With rev-vdW-DF2, we obtain for solid Hf(C12H28N2Si2)2 (C12H28N2Si2 has SMILES C[Si](C)(C)[N-]C1CCCCC1[N-][Si](C)(C)C) (molecular crystal, space group P31, Z = 3 per primitive cell, hypothetical packing taken from the Zr analogue) (remark: this method missed its lab check on differences between like compounds; this functional's sublimation energies depend on the pseudopotentials) an energy of sublimation in the static-lattice approximation of 147.0 kJ/mol, a ΔH_sub(298 K) estimated as ΔE_static − 2RT of 142.1 kJ/mol, a negative of the intermolecular lattice energy of 150.5 kJ/mol and a monomer relaxation energy E(optimized) − E(crystal geometry) of -3.5 kJ/mol.
Calculations on the aqueous cleavage of the Sc-N bond of ScCl2(H2O)-NHSc(OH)2(H2O) (a cluster model of ScN) by F⁻ (3 further explicit waters, etchant at 1 mol/L, a path on which the metal first binds the new group) with r2SCAN-D4/SMD//B3LYP-D4 (remark: this method missed its lab check; the change with temperature is unreliable; the metal has fewer neighbors than in many solids, so may react far more easily than its film; the metal may hold too few waters; ωB97M-V's barriers on metals are below measured ones; forms with a further bridge, which can be much lower, were left out) yield a log10(k_Eyring/s⁻¹) per bond at 80 °C with 1 mol/L etchant of 5.1.